First-principles data

ordered In0.5Al0.5P (P-4m2, No. 115), W at an interstitial site (W_i) by r2SCAN with HSE06 band edges (remark: a lower state may be missing; spin-orbit coupling matters here, and is left out; less sure for a partly filled d or f shell; a charge may not be stable; an unsure finite-size correction) -> (4+/3+) charge transition level above the VBM 0.01 eV, (4+/3+) charge transition level below the CBM 2.25 eV
InP, native In interstitial (In_i), energetically preferred configuration in each charge state by DD-r2SCAN -> (2+/1+) charge transition level above the VBM 0.88 eV, pressure coefficient of the energy separation from the VBM up to the (+2/+1) level 0 meV/GPa, pressure coefficient of the (+2/+1) transition level relative to the conduction band, as depth below the CBM 87 meV/GPa
β-Ga2O3 (C2/m, No. 12), N on the O site paired with a native Ga interstitial (N_O–Ga_i), energetically preferred configuration in each charge state by HSE06 hybrid DFT (remark: its two charges lie on unlike sites or axes; not checked against measurements) -> (2+/0) charge transition level above the VBM 4.15 eV, pressure coefficient of the energy separation from the VBM up to the (+2/0) level 16 meV/GPa, pressure coefficient of the (+2/0) transition level relative to the conduction band, as depth below the CBM 30 meV/GPa
Zn2SnO4 (P4122), As on O's site, on the 8d site with 3 Zn + 1 Sn neighbours at a mean 2.04 Å by r2SCAN with HSE06 band edges (remark: a charge may not be stable; the host's gap may be too narrow; this method missed its lab check) -> (2+/1+) charge transition level above the VBM 2.05 eV, (2+/1+) charge transition level below the CBM 1.22 eV
rutile GeO2 (P42/mnm), Ga on Ge's site next to Ga on Ge's site, in its lowest form at each charge by HSE06 hybrid DFT (remark: not checked against measurements) -> (0/1−) charge transition level above the VBM 0.28 eV, pressure coefficient of the energy separation from the VBM up to the (0/-1) level -5 meV/GPa, pressure coefficient of the (0/-1) transition level relative to the conduction band, as depth below the CBM 58 meV/GPa
Si, substitutional Au impurity paired with a substitutional Ga impurity (AuSi–GaSi), net spin moment: 1 μB for charge +1, 2 μB for charge 0 by DD-r2SCAN (remark: the spin is unsure) -> (1+/0) charge transition level above the VBM 0.18 eV, (1+/0) charge transition level below the CBM 0.97 eV
3C-SiC, Au on the Si site (AuSi), net spin moment: 1 μB for charge +2, 2 μB for charge +1 by HISS (remark: this method missed its lab check) -> (2+/1+) charge transition level above the VBM 0.17 eV, (2+/1+) charge transition level below the CBM 2.58 eV
monoclinic ZrO2 (P21/c, No. 14), Se on the O site (SeO), O site surrounded by 3 Zr atoms averaging 2.09 Å away, m_tot(q = +2) = 0 μB, m_tot(q = +1) = 1 μB, q = +2 not in its ground-state configuration by HSE06 hybrid DFT (remark: it has rearranged away from the named sites; one charge is never the lowest (negative U)) -> (2+/1+) charge transition level above the VBM 2.74 eV, (2+/1+) charge transition level below the CBM 2.55 eV
LiNbO3-type TaLiO3, Re on the Ta site (ReTa) by HSE06 hybrid DFT (remark: spin-orbit coupling matters here, and is left out; less sure for a partly filled d or f shell; the host's gap is unsure) -> (2+/1+) charge transition level above the VBM 2.85 eV, (2+/1+) charge transition level below the CBM 2.57 eV, (1+/0) charge transition level above the VBM 3.12 eV, (1+/0) charge transition level below the CBM 2.31 eV, (0/1−) charge transition level above the VBM 3.38 eV, (0/1−) charge transition level below the CBM 2.05 eV
GaN, O on the N site paired with a vacant Ga site (ON–VGa), net spin moment: 2 μB for charge 0, 1 μB for charge -1 by DD-r2SCAN (remark: the spin is unsure) -> (0/1−) charge transition level above the VBM 1.73 eV, (0/1−) charge transition level below the CBM 1.96 eV
tetragonal PbTiO3 (P4mm), Ce on Ti's site by r2SCAN with HSE06 band edges (remark: a charge may not be stable; less sure for a partly filled d or f shell; the host's gap is unsure; not checked against measurements) -> (2+/0) charge transition level above the VBM 0.04 eV, (2+/0) charge transition level below the CBM 3.01 eV, (0/1−) charge transition level above the VBM 2.22 eV, (0/1−) charge transition level below the CBM 0.84 eV
rutile SnO2 (P42/mnm, No. 136), C on the O site (CO), overall spin moment 0 μB when the defect charge is +4, 1 μB when it is +3, metastable arrangement when it is +3 by HISS (remark: it has rearranged away from the named sites; one charge is never the lowest (negative U); the same atoms are lower as another defect; an unsure charge correction; this method missed its lab check) -> (4+/3+) charge transition level above the VBM 3.17 eV, (4+/3+) charge transition level below the CBM 0.88 eV
zircon-type ZrSiO4, W on the Zr site (WZr) by DD-RSH-CAM (remark: spin-orbit coupling matters here, and is left out; less sure for a partly filled d or f shell) -> (2+/1+) charge transition level above the VBM 3.21 eV, (2+/1+) charge transition level below the CBM 4.79 eV, (1+/0) charge transition level above the VBM 4.66 eV, (1+/0) charge transition level below the CBM 3.34 eV
ordered AlSb0.5As0.5 (P-4m2, No. 115), Sn on the Sb site (SnSb), chemically ordered alloy by r2SCAN+rVV10 with HSE06 band edges (remark: not converged with the cell's size; spin-orbit coupling matters here, and is left out; this method missed its lab check) -> (1+/0) charge transition level above the VBM 0.12 eV, (1+/0) charge transition level below the CBM 1.21 eV
one Pt interstitial in FSG (SiOF) with 7% F, lowest-energy site per supercell, averaged over supercells by PBEsol on r2SCAN geometries (remark: not checked against measurements; the glass is a bond-switching model) -> (2+/1+) charge transition level above the VBM 1.12 eV, (1+/0) charge transition level above the VBM 1.60 eV, (0/1−) charge transition level above the VBM 4.80 eV
cubic ZnS, Li on the Zn site (LiZn) by HSE06 + a hydrogenic model with r2SCAN's band mass (remark: a lower state may be missing; the host's gap may be too narrow; not checked against measurements) -> (0/1−) charge transition level above the VBM 0.17 eV, (0/1−) charge transition level below the CBM 3.21 eV [measured: ZnS (phase not stated): defect level above the valence band 150 meV (for Li, acceptor)]
rhombohedral perovskite AlLaO3, vanadium on the Al site, energetically preferred configuration in each charge state by r2SCAN meta-GGA (remark: not checked against measurements) -> (2+/1+) charge transition level above the VBM 1.41 eV
cubic TiSrO3 (Pm-3m, No. 221), Sc on the Sr site (ScSr) by r2SCAN with HSE06 band edges + a hydrogenic model with r2SCAN's band mass (remark: less sure for a partly filled d or f shell; the host's gap is unsure; this method missed its lab check) -> (1+/0) charge transition level above the VBM 3.33 eV, (1+/0) charge transition level below the CBM 0.00 eV
cubic Y2O3 (Ia-3, No. 206), Sn on the Y site (SnY), yttrium site having 6 oxygen neighbours, mean distance 2.28 Å, excess of spin-up over spin-down worth 1 μB at charge -2 and 0 μB at charge -3 by HSE06 hybrid DFT (remark: one charge is never the lowest (negative U)) -> (2−/3−) charge transition level above the VBM 5.30 eV, (2−/3−) charge transition level below the CBM 0.36 eV
ordered Mg0.25Zn0.75Se (P-43m, No. 215), Nb on the Zn site (NbZn), chemically ordered alloy by r2SCAN with HSE06 band edges (remark: less sure for a partly filled d or f shell; a charge may not be stable; an unsure finite-size correction; the host's gap may be too narrow) -> (3+/2+) charge transition level above the VBM 0.21 eV, (3+/2+) charge transition level below the CBM 2.43 eV
diamond (C), S-vacancy complex (SC–VC), net spin moment: 1 μB for charge -1, 0 μB for charge -2 by HSE06 hybrid DFT -> (1−/2−) charge transition level above the VBM 4.60 eV, (1−/2−) charge transition level below the CBM 0.69 eV
orthorhombic Sb2Se3 (Pnma), interstitial Ag by r2SCAN+rVV10 with HSE06 band edges (remark: a lower state may be missing; less sure for a partly filled d or f shell; a charge may not be stable) -> (3+/1+) charge transition level above the VBM 0.23 eV, (3+/1+) charge transition level below the CBM 1.18 eV
ordered In0.25Al0.75As (P-43m, No. 215), Au on the In site (AuIn), chemically ordered alloy by DD-RSH-CAM (remark: spin-orbit coupling matters here, and is left out; less sure for a partly filled d or f shell) -> (1−/2−) charge transition level above the VBM 1.15 eV, (1−/2−) charge transition level below the CBM 1.11 eV
substitutional Pd on the W site in freestanding 2H-WSe2 monolayer by r2SCAN+rVV10 (remark: such values missed their lab check) -> (1+/0) charge transition level above the VBM 0.17 eV